First-principles data

[ωB97X-D3(BJ)] gas-phase protolysis TaH3Cp2 + HBr → TaH3CpBr + CpH: interatomic distance R(Ta-Br) of the newly created bond in the first product = 2.45 Å, Mayer bond order of the new Ta-Br bond in the first product = 1.08, Ta Hirshfeld charge (first product) = 0.35 e, interatomic distance R(H-C) of the newly created bond in the second product = 1.11 Å, Mayer bond order (MBO) of the newly formed H–C bond in the second product = 0.92
[ωB97X-D3(BJ)] first-order saddle point on the gas-phase protolysis pathway from Ta(NH2)Br4 + NH3 to Ta(NH2)2Br3 + HBr, singlet PES, step 2/2: Ta–Br separation for the bond that undergoes scission in the reaction = 4.16 Å, Mayer bond order for the tantalum–bromine bond that undergoes cleavage in the reaction = 0.06, H–N separation for the bond that undergoes scission in the reaction = 1.41 Å, Mayer bond order for the hydrogen–nitrogen bond that undergoes cleavage in the reaction = 0.31, r(Ta–N) for the bond made in the reaction = 2.08 Å, Mayer bond index of the Ta-N bond that the reaction creates = 0.88